At the GGA-PBEsol level, a substitutional Pt impurity at the Pd site in SrPdAg4 in P-6m2, #187 (on 1 of 6 sublattice sites) shows a density of states N(E) averaged over approximately E_F ± 0.4 eV of 0.290 states/eV per atom.
According to N12, a neutral Ag-site vacancy (next to 9 Ag and 3 Al) in Ag3Al in C2/c, #15 (cell size N_atoms = 32) has a density of states N(E) averaged over approximately E_F ± 0.4 eV of 0.300 states/eV per atom.